First-principles data

With r2SCAN, we obtain for In₄NiCuAg₆ in Cm, No. 8 a theoretical band gap of 0.00 eV. Calculations on CsRbK2Cd4As4 in C2/m (+1.2% uniaxial strain along [001]) with LC-ωPBE yield a theoretical smallest direct gap of 5.305 eV. Calculations on CuTaGeSi in P4/nmm, No. 129 with HSEsol yield a density of states within about 0.2 eV of the Fermi level of 0.182 states/eV per atom. With vdW-DF2, we obtain for Mg₂OS in Pmmn, No. 59 (under 2 GPa pressure) a volume of 14.6 Å³ per atom. With PBEsol, we obtain for CoTiGe in P6̄2m, No. 189 (+3.6% biaxial strain in (0001), no Poisson relaxation) (remark: without LO-TO splitting) a highest zone-center phonon of 284 cm⁻¹. Calculations on Mg3Sb2O8 in R-3m with r2SCAN (remark: doubtful: two programs disagree under PBEsol) yield a birefringence (extraordinary less ordinary index) of 0.060. With HSE12, we obtain for CuRhZrSi₂ in I4̄m2, No. 119 a theoretical band gap of 0.00 eV. Calculations on B2 AlRh in Pm3̄m, No. 221 ((111) in-plane biaxial strain of +1%) with HSE06 yield a theoretical band gap of 0.00 eV.